DFT results

formula & symmetry & method & mean distance from the Y site to its first shell of neighbours [Å] \\
\hline
Y$_{3}$AlGeO$_{8}$ & Cm, monoclinic & r2SCAN meta-GGA & 2.199 \\